a shorted capacitor of polar (Pca21) Hf0.5Zr0.5O2 (111) between Pt(111) electrodes, 6 cation planes thick, ordered alloy, fcc Pt strained to fit the film, abrupt single-domain model, polarization counted from cubic fluorite, with 1/2 H added for each outermost cation at its top interface, polarized away from the top interface, at the interface that the polarization points away from by r2SCAN+rVV10 (remark: not checked against measurements) -> areal density of contacts from the film's H to the electrode's Pt 2.2 per nm², shortest length of contacts from the film's H to the electrode's Pt 1.56 Å, mean length of contacts from the film's H to the electrode's Pt 1.56 Å, areal density of contacts from the film's O to the electrode's Pt 4.4 per nm², shortest length of contacts from the film's O to the electrode's Pt 2.04 Å, mean length of contacts from the film's O to the electrode's Pt 2.13 Å